Calculated properties

Within DFT (r2SCAN), PbMgBa (P4/nmm) is found to have a bulk modulus of 31 GPa.
Within DFT (r2SCAN), Lu4Ge2O (I4/mmm) is found to have a bulk modulus of 95 GPa.
Within DFT (r2SCAN), AlMnSi (P4/mmm) (spin polarization neglected) is found to have a bulk modulus of 190 GPa.
Within DFT (r2SCAN), Co3ZrB2 (P6/mmm) is found to have a bulk modulus of 264 GPa.